Pb₄SSe₂Te (space group R3m) (R3m order with 30% unlike pairs) was studied in GGA-PBEsol, where its enthalpy of formation equals -0.50 eV/atom. Within MACE-MPA-0 (machine-learned potential), the Ta-Ti-Cr-Pt compound Ta₃TiCr₂Pt₂ (space group I4mm) is found to have an enthalpy of formation of -0.34 eV/atom. FeAl2B2 (space group P4/mbm) was studied in r²SCAN, where its enthalpy of formation equals -0.13 eV/atom. Within r²SCAN, In3Sb2Te (space group P63/mmc) is found to have an enthalpy of formation of -0.17 eV/atom. the Ba-Zn-Al-Ga compound BaZnAlGa₂ (space group Imm2) was studied in GGA-PBEsol, where its enthalpy of formation equals -0.39 eV/atom. PbAl2O4 (space group P21/m) was studied in HSE, where its enthalpy of formation equals -2.53 eV/atom. the Mn-Fe-In compound MnFe₂In₃ (space group P4/mmm) was studied in PET-OMat-S (machine-learned potential) (remark: not the ground state), where its enthalpy of formation equals 0.28 eV/atom. Within r²SCAN, Fe3Co4Ga (space group P4/mmm) (remark: doubtful: it includes the strain energy of another functional's geometry) is found to have an enthalpy of formation of -0.25 eV/atom. AgAlOSe (space group P4/nmm) was studied in MACE-MPA-0 (machine-learned potential) (remark: doubtful: it includes the strain energy of another functional's geometry), where its enthalpy of formation equals -1.04 eV/atom. Within rev-vdW-DF2, TaCu5 (space group P4/mmm) is found to have an enthalpy of formation of 0.06 eV/atom. In₃AlAs₂Sb₂ (space group P4̄m2) was studied in r²SCAN+rVV10 (remark: doubtful: it includes the strain energy of another functional's geometry), where its enthalpy of formation equals -0.29 eV/atom. the strontium calcium titanium oxide Sr₂CaTi₃O₉ (space group Pm) was studied in r²SCAN+D3(BJ) (remark: doubtful: it includes the strain energy of another functional's geometry), where its enthalpy of formation equals -3.49 eV/atom. NbGe₇C₈ (space group P3m1) was studied in OFR2 (remark: doubtful: it includes the strain energy of another functional's geometry), where its enthalpy of formation equals 0.31 eV/atom. the strontium cadmium oxide SrCdO₂ (space group P4/mmm) was studied in rSCAN (remark: doubtful: it includes the strain energy of another functional's geometry), where its enthalpy of formation equals -2.09 eV/atom. Ag₃I₂ClBr₆ (space group C2/m) was studied in GGA-PBEsol, where its enthalpy of formation equals -0.32 eV/atom. Within mBEEF, NbRu2Al6 (space group Fmmm) (remark: doubtful) is found to have an enthalpy of formation of -0.50 eV/atom.